First-principles data

[PBE+rVV10L] TiSi in Cmmm, (010) surface, 12.4 Å film (remark: doubtful: it includes the strain energy of another functional's geometry): E_surf = 1.4 J/m^2
[DFT (PBEsol)] ordered AlAs₀.₂₅P₀.₇₅ in P-43m: crystallographic density D_x = 2.724 g/cm3, nearest-neighbor distance averaged over all atoms = 2.383 Å, a-axis lattice constant = 5.519 Å, average distance from P to its 4 nearest neighbors = 2.376 Å, average distance from As to its 4 nearest neighbors = 2.432 Å
[DFT (PBEsol)] platinum sulfide (PtS₂) in P-3m1, two-dimensional structure, 3 ML (remark: doubtful: it includes the strain energy of another functional's geometry): cleavage energy E_cl = 0.1 J/m^2
[PBEsol+D3] GaIn₅N₄As₂ in P31m, Se atom occupying an As lattice site, substitution level 1/6 (remark: doubtful: it includes the strain energy of another functional's geometry): substitutional energy = -0.8 eV
[DFT (PBE)] lithium zinc cadmium phosphide (Li₄Zn₃CdP₄) in P-43m (remark: doubtful): static relative permittivity = 17
[RPBE] cubic AlN in F-43m, (1 1 0) surface plane, 6.2 Å thick film: VBM depth below vacuum = 5.6 eV; vs experimental value: AlN (P63mc): ionisation energy 9.5 eV (air-exposed epitaxial film, unchanged after sputter and anneal, synchrotron ARUPS)
[DFT (PBE)] intermetallic NiAgCu₂ in P2₁/m: density of states N(E) averaged over approximately E_F ± 0.2 eV = 0.526 states/eV per atom
[DFT-LDA] intermetallic Ag₂PdSn in Pmmn: computed E_g = 0.0 eV
[r²SCAN+D3(BJ)] ordered Si₀.₅Ge₂.₅N₄ in I-4: ε_∞ (isotropic average) = 5.155
[MACE-MPA-0 (machine-learned potential)] Fe2Co2PdPtMnNi in R3m: mean atomic volume = 13 Å³ per atom
[rev-vdW-DF2] PtGeSb2Te5 in P3m1, Sn substituting for Sb (site 1 of 2), 25% Sn: a-axis lattice constant = 4.178 Å, unit-cell edge length c = 16.84 Å, average distance from the dopant site to its 6 nearest neighbors = 3.133 Å, volume change per atom = 0.532 %
[DFT (PBE)] CdHgZnTe3 in Imm2, (010) surface, 4.6 Å film: E_surf = 0.1 J/m^2
[r2SCAN meta-GGA] intermetallic Pd₅Ni in P-3m1, Au atom occupying a Pd lattice site (site 1 of 3), substitution level 1/20 (remark: doubtful: it includes the strain energy of another functional's geometry): substitutional energy = -0.2 eV
[r2SCAN meta-GGA] GeSb2Se2Te2 in R3m, sheet, 1 layer (remark: doubtful): CBM depth below vacuum = 3.9 eV
[PBE+D3] B1 ZnO, (1 1 0) surface plane, 4.6 Å thick film: work function φ = 5.0 eV; vs experimental value: ZnO (P63mc): work function 4.6 eV (catalyst support, n-type)
[DFT (PBEsol)] titanium aluminum nitride (Ti₂AlN) in P6₃/mmc, Zn atom occupying an Al lattice site, substitution level 1/8: density of states N(E) averaged over approximately E_F ± 0.4 eV = 0.450 states/eV per atom
[r2SCAN meta-GGA] rubidium bromide (RbBr) in Pm-3m, (1 1 0) surface plane, 22.4 Å thick film: computed E_g = 4.7 eV; vs experimental value: bulk RbBr (rocksalt, Fm-3m): band gap 7.4 eV
[DFT-LDA] intermetallic NiAgIn₃ in P3m1, (11-20) surface plane, 9.3 Å thick film: work function φ = 4.5 eV
[r2SCAN meta-GGA] SnSi₅C₆ in Cm, Ga atom occupying a Si lattice site (site 1 of 5), substitution level 1/10: a-axis lattice constant = 16.57 Å, b lattice parameter = 3.166 Å, unit-cell edge length c = 5.526 Å, average distance from the dopant site to its 4 nearest neighbors = 2.002 Å, volume change per atom = 1.627 %
[HSE06 hybrid DFT] wurtzite MgTe in P63mc, (11-20) surface, 9.2 Å film: VBM depth below vacuum = 6.5 eV
[BLYP] cobalt copper silicide (CoCuSi₄) in R-3m, (11-20) surface plane, 7.7 Å thick film: density of states N(E) averaged over approximately E_F ± 0.2 eV = 0.317 states/eV per atom
[DFT (PBEsol)] intermetallic Ni₂In₃, thin film exposing the (0001) face, thickness ≈ 11 Å: density of states N(E) averaged over approximately E_F ± 0.2 eV = 0.473 states/eV per atom
[DFT (PBE)] PtAg in P-6m2, (11-20) surface, 8.4 Å film: work function φ = 4.6 eV
[SevenNet-0 (machine-learned potential)] A-type La₂O₃, neutral Cu interstitial, (0001) biaxial strain ε = +2%, 30-atom cell, O-rich limit: E_f = 3.3 eV